cubic lithium peroxide (space group Fm-3m)
functional: r2SCAN
formation energy: -1.01 eV/atom
measured: Li2O2 (P63/mmc): formation enthalpy = -151.9 kcal/mol (298 K)

monoclinic PbMg2ZnSe4 (space group Pm)
functional: r2SCAN
formation energy: -1.02 eV/atom

hexagonal manganese monogermanide (space group P6/mmm), spin-polarized, FM
functional: r²SCAN+rVV10
formation energy: -0.15 eV/atom

trigonal CoPd2CuSn4 (space group P3m1)
functional: r²SCAN+rVV10
formation energy: -0.23 eV/atom

V2MoAl (space group P42/mmc)
functional: MACE-MPA-0 (machine-learned potential)
formation energy: -0.18 eV/atom

Ag9Au (space group Pmmm)
functional: r²SCAN+SOC
formation energy: -0.02 eV/atom

rhombohedral Hf2NbMn3 (space group R-3m)
functional: PBEsol
formation energy: -0.19 eV/atom

rhombohedral Fe2ZnSn4 (space group R-3m)
functional: LAK
remark: not the ground state; doubtful: it includes the strain energy of another functional's geometry
formation energy: 0.34 eV/atom

rhombohedral Au5Ge (space group R32)
functional: r2SCAN
formation energy: 0.08 eV/atom

CrB-type YCo
functional: r2SCAN
formation energy: -0.05 eV/atom

In2Ga5As7 (space group R3m)
functional: AM05
remark: doubtful: it includes the strain energy of another functional's geometry
formation energy: -0.30 eV/atom

rhombohedral Sc3Ga3WO12 (space group R3)
functional: LDA
remark: doubtful: it includes the strain energy of another functional's geometry
formation energy: -2.99 eV/atom

trigonal TiMoTaC3 (space group P3m1)
functional: PBEsol
formation energy: -0.54 eV/atom

tetragonal Lu5CSe4 (space group I4/m)
functional: BLYP
formation energy: -1.48 eV/atom

triclinic Ta2Se8ICl (space group P1)
functional: r²SCAN+D3(BJ)
formation energy: -0.59 eV/atom

InB3NP3 (space group Pm)
functional: LDA
remark: doubtful: it includes the strain energy of another functional's geometry
formation energy: -0.07 eV/atom

hafnium lead carbide MAX phase
functional: PBEsol
formation energy: -0.71 eV/atom

triclinic AuHSe (space group P-1)
functional: SevenNet-l3i5 (machine-learned potential)
remark: doubtful: it includes the strain energy of another functional's geometry
formation energy: 0.10 eV/atom

tetragonal U2PdC2 (space group I4/mmm)
functional: HSE06
remark: doubtful
formation energy: -0.59 eV/atom

hexagonal Nb4InSnC2 (space group P-6m2)
functional: GAM
formation energy: -0.22 eV/atom

MgMnCoPt (space group F-43m)
functional: RPA@PBEsol
remark: doubtful: it includes the strain energy of another functional's geometry
formation energy: -0.30 eV/atom

Pb4HfZr3S12 (space group Pm)
functional: MACE-MPA-0 (machine-learned potential)
formation energy: -1.14 eV/atom

cubic perovskite SrNbO3 (space group Pm-3m)
functional: HSE06
formation energy: -2.88 eV/atom

orthorhombic Ru3Zn (space group Imm2)
functional: r2SCAN
remark: doubtful: it includes the strain energy of another functional's geometry
formation energy: 0.12 eV/atom

orthorhombic TiNbRh6Pb4 (space group Cmmm)
functional: optB88-vdW
remark: doubtful: it includes the strain energy of another functional's geometry
formation energy: -0.02 eV/atom

IrZn2Ge (space group P63/mmc)
functional: PBEsol
formation energy: -0.25 eV/atom

tetragonal RbCuMnTe2 (space group I-4m2)
functional: LDA
remark: doubtful: it includes the strain energy of another functional's geometry
formation energy: -0.27 eV/atom

orthorhombic silver antimony telluride (space group Cmmm)
functional: RPA@r²SCAN
remark: doubtful: it includes the strain energy of another functional's geometry
formation energy: 0.03 eV/atom
measured: AgSbTe2 (Fm-3m): formation enthalpy = -44.5 kJ/mol (298 K, EMF)

rhombohedral Ti3NbC2N2 (space group R-3m)
functional: N12
formation energy: -1.19 eV/atom

Y2TaNbN4O2 (space group Pm)
functional: HSE06
formation energy: -2.01 eV/atom

trigonal Ni4Cu5In3 (space group P3m1)
functional: HSE06
formation energy: -0.04 eV/atom

cubic Co3PtAl4 (space group Im-3m)
functional: WC
remark: doubtful: it includes the strain energy of another functional's geometry
formation energy: -0.66 eV/atom